DFT-HSE06 predicts that tetragonal MoCr7 (space group I4/mmm) (+1% (001) biaxial strain) (remark: without LO-TO splitting) has a highest Γ-point phonon frequency of 363 1/cm.